- 3C-silicon carbide in F-43m: r²SCAN+D3(BJ) energy relative to the P63mc (form 1) phase 0.00 meV/atom
- 6H-zinc sulfide, initial space group P63mc, form 2: PET-OMat-S (machine-learned potential) energy relative to the P63mc (form 1) phase -0.35 meV/atom